{"compound": "ordered GaSe₀.₅S₀.₅", "space_group": "P3m1", "system": "uniaxial strain ∥ [112̄0]: -1%", "method": "PBE+D3(BJ)", "mean lateral strain ε_lat [%]": 0.243}
{"compound": "zincite (zinc oxide)", "system": "uniaxial strain ∥ [112̄0]: -1%", "method": "PBE", "mean lateral strain ε_lat [%]": 0.350}
{"compound": "ordered RuGe₀.₂₅Si₀.₇₅", "space_group": "R3", "system": "uniaxial strain ∥ [0001]: -1.2%", "method": "r2SCAN", "mean lateral strain ε_lat [%]": 0.286}
{"compound": "Sr₂HfNbO₆", "space_group": "P4/mmm", "system": "uniaxial strain ∥ [110]: +2.25%", "method": "LDA", "mean lateral strain ε_lat [%]": -0.411}
{"compound": "Tl-2201 (Tl₂Ba₂CuO₆)", "space_group": "I4/mmm", "system": "uniaxial strain ∥ [110]: +1.5%", "method": "PBE", "mean lateral strain ε_lat [%]": -0.403}
{"compound": "In₅GaP₆", "space_group": "P4̄m2", "system": "uniaxial strain ∥ [001]: +1%", "method": "PBEsol", "mean lateral strain ε_lat [%]": -0.341}
{"compound": "HfTa3C2N2", "space_group": "P3m1", "system": "-1.6% uniaxial strain along [0001]", "method": "PBE", "mean lateral strain ε_lat [%]": 0.492}
{"compound": "NaLaHfSnO₆", "space_group": "I4̄", "system": "uniaxial strain ∥ [110]: -0.8%", "method": "r2SCAN", "mean lateral strain ε_lat [%]": 0.175}
{"compound": "SrCu₂Ga", "space_group": "R3̄m", "system": "uniaxial strain ∥ [0001]: +1%", "method": "r2SCAN", "mean lateral strain ε_lat [%]": -0.069}
{"compound": "iron selenide (FeSe)", "space_group": "P6₃/mmc", "system": "uniaxial strain ∥ [11̄00]: +0.75%", "method": "PBEsol", "mean lateral strain ε_lat [%]": -0.237}
{"compound": "mercury titanate (HgTiO₃)", "space_group": "R3̄c", "system": "uniaxial strain ∥ [11̄00]: -1%", "method": "PBEsol", "mean lateral strain ε_lat [%]": 0.356}
{"compound": "Pt₂Te₃", "space_group": "R3̄m", "system": "uniaxial strain ∥ [0001]: +1.2%", "method": "PBE+D3(BJ)", "mean lateral strain ε_lat [%]": -0.259}
{"compound": "SrCaRu2O6", "space_group": "I-42m", "system": "-3% uniaxial strain along [110]", "method": "PBEsol", "mean lateral strain ε_lat [%]": 0.745}
{"compound": "BaCaTi2O6", "space_group": "P4/mmm", "system": "-0.5% uniaxial strain along [110]", "method": "r2SCAN", "mean lateral strain ε_lat [%]": 0.118}
{"compound": "In₄NP₃", "space_group": "R3m", "system": "uniaxial strain ∥ [11̄00]: -2%", "method": "PBE", "mean lateral strain ε_lat [%]": 0.599}
{"compound": "ordered MoSe₀.₅Te₁.₅", "space_group": "P3m1", "system": "uniaxial strain ∥ [0001]: +2%", "method": "rVV10", "mean lateral strain ε_lat [%]": -0.159}
{"compound": "TiNbAlC", "space_group": "P3̄m1", "system": "uniaxial strain ∥ [0001]: -3%", "method": "r2SCAN", "mean lateral strain ε_lat [%]": 0.757}
{"compound": "Nb₃VC₃Si", "space_group": "P3m1", "system": "uniaxial strain ∥ [11̄00]: -2%", "method": "r2SCAN", "mean lateral strain ε_lat [%]": 0.661}
{"compound": "Co3Pt2Cu3", "space_group": "P-4m2", "system": "+1.5% uniaxial strain along [001]", "method": "PBEsol", "mean lateral strain ε_lat [%]": -0.588}
{"compound": "copper gallium sulfide (CuGaS₂)", "space_group": "P4/mmm", "system": "uniaxial strain ∥ [001]: -2.4%", "method": "PBE+D3(BJ)", "mean lateral strain ε_lat [%]": 0.542}
{"compound": "Ca2TiSiO6", "space_group": "P4/mmm", "system": "-2.25% uniaxial strain along [001]", "method": "PBE", "mean lateral strain ε_lat [%]": 0.570}
{"compound": "WMoS₂Se₂", "space_group": "P3m1", "system": "uniaxial strain ∥ [112̄0]: +1%", "method": "PBE+D3(BJ)", "mean lateral strain ε_lat [%]": -0.178}
{"compound": "diplatinum silicide (Pt₂Si)", "space_group": "P6̄2m", "system": "uniaxial strain ∥ [11̄00]: +3%", "method": "PBEsol", "mean lateral strain ε_lat [%]": -1.270}
{"compound": "paraelectric lithium tantalate", "system": "uniaxial strain ∥ [0001]: +2%", "method": "PBEsol", "mean lateral strain ε_lat [%]": -0.572}
{"compound": "PSe", "space_group": "P-3m1", "system": "+1.5% uniaxial strain along [11-20]", "method": "PBE+D3(BJ)", "mean lateral strain ε_lat [%]": -0.524}
{"compound": "HfZrO4", "space_group": "P-4m2", "system": "-1% uniaxial strain along [001]", "method": "PBE", "mean lateral strain ε_lat [%]": 0.101}
{"compound": "trigonal tellurium", "system": "uniaxial strain ∥ [112̄0]: -0.8%", "method": "PBEsol", "mean lateral strain ε_lat [%]": 0.207}
{"compound": "PbSiGe₂", "space_group": "P3m1", "system": "uniaxial strain ∥ [11̄00]: -1.6%", "method": "PBEsol", "mean lateral strain ε_lat [%]": 0.413}
{"compound": "Cs₄NaLiSb₂Cl₁₂", "space_group": "I4/mmm", "system": "uniaxial strain ∥ [001]: -3%", "method": "PBEsol", "mean lateral strain ε_lat [%]": 0.777}
{"compound": "Si2CGe", "space_group": "P-4m2", "system": "-1% uniaxial strain along [110]", "method": "r2SCAN", "mean lateral strain ε_lat [%]": 0.255}
{"compound": "Sr2Hg4TlIn", "space_group": "R-3m", "system": "-2.4% uniaxial strain along [0001]", "method": "PBEsol", "mean lateral strain ε_lat [%]": 0.862}
{"compound": "ZrHf₂SSe₅", "space_group": "P3m1", "system": "uniaxial strain ∥ [0001]: -0.5%", "method": "r2SCAN+rVV10", "mean lateral strain ε_lat [%]": 0.031}